Nb₃Mo₄ (C2/m, monoclinic), (100) surface plane, 10.1 Å thin film / DFT (PBEsol) (remark: doubtful: it includes the strain energy of another functional's geometry) / surface formation energy: 3.4 J m⁻²
MnP-type WP (Pnma, orthorhombic), (001) surface plane, 9.4 Å thin film / DFT (PBEsol) (remark: doubtful: it includes the strain energy of another functional's geometry) / surface formation energy: 2.6 J m⁻²
ZrTa2C3 (Immm), (001) surface, 14.5 Å film / DFT (PBE) / surface formation energy: 3.6 J m⁻²
C11b MoSi₂, (001) surface plane, 3.9 Å thin film / DFT (PBEsol) / surface formation energy: 2.6 J m⁻²
YNbO₄ (Imm2, orthorhombic), (010) surface plane, 6.6 Å thin film / PET-OMat-S (machine-learned potential) / surface formation energy: 0.7 J m⁻²
CoNiGe2Si2 (R3m), (11-20) surface, 7.8 Å film / DFT (r2SCAN) (remark: doubtful: it includes the strain energy of another functional's geometry) / surface formation energy: 1.3 J m⁻²
Y₂O₃ (R3̄c, rhombohedral), (0001) surface plane, 5.1 Å thin film / DFT (PBE) / surface formation energy: 1.3 J m⁻² [measured: Y2O3 (cubic, Ia-3): mean surface energy = 1.66 J/m² (surface enthalpy)]
TaWMo (Amm2), (010) surface, 9.0 Å film / WC (remark: doubtful: it includes the strain energy of another functional's geometry) / surface formation energy: 3.3 J m⁻²